DFT results

Zn$_{2}$STe (R3m, rhombohedral), +1.5% uniaxial strain along [0001]
functional: GGA-PBE
energy relative to the unstrained cell: 1.352 meV/atom
uniaxial stress, positive in tension: 1.353 GPa

ScInN$_{2}$ (R$\bar{3}$m, rhombohedral), -1.5% uniaxial strain along [0001]
functional: r²SCAN
energy relative to the unstrained cell: 2.881 meV/atom
uniaxial stress, positive in tension: -5.104 GPa

AlPO$_{4}$ tridymite (P6$_{3}$mc, hexagonal), -1.2% biaxial strain in the (0001) plane
functional: GGA-PBE
energy relative to the unstrained cell: 3.684 meV/atom
mean in-plane stress, positive in tension: -2.556 GPa

Pb$_{2}$CdSn$_{3}$Te$_{6}$ (P4/mmm, tetragonal), +1% uniaxial strain along [110]
functional: GGA-PBEsol
energy relative to the unstrained cell: 0.793 meV/atom
uniaxial stress, positive in tension: 1.111 GPa

3C-SiC, +2% biaxial strain in the (111) plane
functional: rSCAN
energy relative to the unstrained cell: 14.46 meV/atom
mean in-plane stress, positive in tension: 11.44 GPa

Hg$_{4}$SeTe$_{2}$S (Aem2, orthorhombic), -2.25% biaxial strain in the (001) plane
functional: Stillinger-Weber (force field)
energy relative to the unstrained cell: 5.433 meV/atom
mean in-plane stress, positive in tension: -1.298 GPa

MgAl2S2Se2 (I41md), +3.6% biaxial strain in the (001) plane, other dimensions held
functional: PET-OMAD-S (machine-learned potential)
energy relative to the unstrained cell: 23.74 meV/atom
mean in-plane stress, positive in tension: 4.780 GPa

SnBi (I-4m2), +2.4% biaxial strain in the (100) plane
functional: GGA-PBEsol
remark: doubtful
energy relative to the unstrained cell: 3.187 meV/atom

KHF$_{2}$ (I4/mcm, tetragonal), +1.2% biaxial strain in the (110) plane
functional: LDA
energy relative to the unstrained cell: 0.381 meV/atom
mean in-plane stress, positive in tension: 0.908 GPa

Zr$_{4}$V$_{4}$W$_{3}$Re (C2/m, monoclinic), +1% uniaxial strain along [100]
functional: GGA-PBE
energy relative to the unstrained cell: 0.716 meV/atom
uniaxial stress, positive in tension: 1.410 GPa

1T-PtS$_{2}$, -3.6% biaxial strain in the (0001) plane, other dimensions held
functional: GFN1-xTB (tight binding)
energy relative to the unstrained cell: 34.73 meV/atom
mean in-plane stress, positive in tension: -10.72 GPa

MoW2O9 (Cmmm), -1.5% uniaxial strain along [001]
functional: GGA-PBE
energy relative to the unstrained cell: 6.302 meV/atom
uniaxial stress, positive in tension: -8.621 GPa

Sn$_{4}$Ge$_{9}$Si$_{3}$ (Cm, monoclinic), -1% biaxial strain in the (100) plane
functional: TPSS
energy relative to the unstrained cell: 2.145 meV/atom
mean in-plane stress, positive in tension: -1.355 GPa

IrMoO$_{5}$ (Amm2, orthorhombic), +2.4% biaxial strain in the (001) plane
functional: MACE-MPA-0 (machine-learned potential)
energy relative to the unstrained cell: 18.62 meV/atom
mean in-plane stress, positive in tension: 8.687 GPa

Ni$_{4}$SiGe$_{3}$ (Pm, monoclinic), +2% biaxial strain in the (010) plane
functional: GGA-PBE
remark: doubtful
energy relative to the unstrained cell: 4.469 meV/atom

Ag$_{5}$In$_{4}$Sn (Cm, monoclinic), -1% biaxial strain in the (010) plane
functional: GGA-PBEsol
remark: doubtful
energy relative to the unstrained cell: 0.777 meV/atom

InGaAs$_{2}$ (Cm, monoclinic), +2.4% uniaxial strain along [100], other dimensions held
functional: GGA-PBE
energy relative to the unstrained cell: 4.563 meV/atom
uniaxial stress, positive in tension: 2.319 GPa

RuNbO$_{4}$ (Cmmm, orthorhombic), +1.6% uniaxial strain along [100], other dimensions held
functional: MACE-MPA-0 (machine-learned potential)
energy relative to the unstrained cell: 3.188 meV/atom
uniaxial stress, positive in tension: 5.379 GPa

WMoO6 (P4/nmm), +3% biaxial strain in the (001) plane
functional: PET-OMat-S (machine-learned potential)
energy relative to the unstrained cell: 32.72 meV/atom
mean in-plane stress, positive in tension: 11.93 GPa

GaAlB$_{2}$N$_{4}$ (Cm, monoclinic), +2.4% biaxial strain in the (001) plane
functional: PET-OMAD-S+D3(BJ) (machine-learned potential)
energy relative to the unstrained cell: 14.46 meV/atom
mean in-plane stress, positive in tension: 11.40 GPa

GeSi2O6 (C2), +1.5% biaxial strain in the (010) plane
functional: GGA-PBE
energy relative to the unstrained cell: 1.679 meV/atom
mean in-plane stress, positive in tension: 1.514 GPa

Ti2CO2 (I-4m2), +2% uniaxial strain along [100]
functional: PET-MAD-S 1.6 (machine-learned potential)
energy relative to the unstrained cell: 2.689 meV/atom
uniaxial stress, positive in tension: 3.332 GPa

Al$_{2}$AsSb (R3m, rhombohedral), +0.8% biaxial strain in the (0001) plane
functional: PET-OMat-S+D3(BJ) (machine-learned potential)
energy relative to the unstrained cell: 1.259 meV/atom
mean in-plane stress, positive in tension: 0.994 GPa

Al2PAs (P3m1), +1% biaxial strain in the (0001) plane
functional: LDA
energy relative to the unstrained cell: 2.332 meV/atom
mean in-plane stress, positive in tension: 1.745 GPa